{"compound": "SrGe2Te3", "space_group": "P-3m1", "method": "hybrid DFT (HSE06)", "C13 [GPa]": 32.22, "C33 [GPa]": 80.00, "C44 [GPa]": 45.56, "Poisson's ratio (Voigt–Reuss–Hill average)": 0.214, "polycrystalline longitudinal sound velocity [km s⁻¹]": 3.950, "transverse acoustic velocity vT in polycrystalline form [km s⁻¹]": 2.384}